Simulation summary

magnesium gallium vanadium oxide (MgGa₂V₃O₈) in C2/m, (001) face, terminated by a half-occupied layer of Mg over Ga, from the bulk band edges / DFT-r2SCAN / ionisation energy 3.71 eV